We ran CCSD(T)//PBE0-D3(BJ) on the gas-phase reaction SiBr2Cl2 → SiBrCl2 + Br and found that its reaction enthalpy Δ_rH at T = 298 K is 376.7 kJ/mol.